First-principles data

Rb2AuI6 [P-1, no. 2] was studied in r2SCAN+rVV10, where its E_f equals -0.74 eV per atom. Within r2SCAN, Na3AgU2S6 [C2/m] is found to have an E_f of -1.52 eV per atom. Within r2SCAN+rVV10, C18H16O5S [P-1, no. 2] is found to have an E_f of -0.24 eV per atom. Within r2SCAN+U+rVV10, NaPbVCl6 [P312, no. 149] is found to have an E_f of -1.55 eV per atom.